PBEsol on HSE06 geometries gives an Al-on-Ti substitution in anatase TiO2 (charge +1, spin 1, about Cs symmetry, nucleus: Ti with 6 O at 1.85 to 2.28 Å, 2.06 Å from the atom with the most spin) (remark: a lower, rearranged state exists) an isotropic ⁴⁷Ti hyperfine coupling a of 2.39 MHz, an axial ⁴⁷Ti hyperfine coupling b (A∥ = a + 2b) of -0.04 MHz, a quadrupole coupling eQVzz/h of ⁴⁷Ti of 32.4 MHz and a net spin on the atom (in its Voronoi cell) of -0.035 electrons. PBEsol on HSE06 geometries gives an Al-on-Ti substitution in antiferrodistortive SrTiO3 (charge +1, spin 1, about C1 symmetry, nucleus: Ti with 6 O at 1.84 to 2.14 Å, 2.14 Å from the atom with the most spin, mean of 2 alike) (remark: some of the distortion may be the host's own) an isotropic ⁴⁷Ti hyperfine coupling a of 0.87 MHz, an axial ⁴⁷Ti hyperfine coupling b (A∥ = a + 2b) of -0.04 MHz, a quadrupole coupling eQVzz/h of ⁴⁷Ti of 8.17 MHz and a net spin on the atom (in its Voronoi cell) of -0.016 electrons. r2SCAN on HSE06 geometries gives the Ti interstitial in 4H-SiC (4H polytype, charge +2, spin 1, about C3v symmetry, nucleus: Ti with 6 C at 2.09 to 2.34 Å and 6 Si at 2.22 to 2.53 Å, part of the defect and with the most spin) (remark: transition-metal guests' couplings missed their lab check; much of the isotropic part may be the PAW potential's error; the orbital term is left out, and may be large; in a test radical the isotropic part was over 25% off the all-electron value) an isotropic ⁴⁷Ti hyperfine coupling a of 7.63 MHz. r2SCAN on HSE06 geometries predicts that Ti on Si's site next to a vacancy of N in β-Si3N4 [P63/m] (charge -2, spin 1/2, on the N site with 3 Si at a mean 1.74 Å, about Cs symmetry, nucleus: Ti with 3 N at 2.00 to 2.02 Å, part of the defect and with the most spin) (remark: transition-metal guests' couplings missed their lab check; much of the isotropic part may be the PAW potential's error; the orbital term is left out, and may be large; in a test radical the isotropic part was over 25% off the all-electron value) has an isotropic ⁴⁷Ti hyperfine coupling a of 8.01 MHz. HSE06 gives a Ti-on-Hf substitution in monoclinic HfO2 [P2_1/c] (charge +1, spin 1/2, about C1 symmetry, nucleus: Ti with 7 O at 1.88 to 2.24 Å, part of the defect, 2.07 Å from the atom with the most spin) (remark: transition-metal guests' couplings missed their lab check; much of the isotropic part may be the PAW potential's error; the orbital term is left out, and may be large) an isotropic ⁴⁷Ti hyperfine coupling a of 3.23 MHz.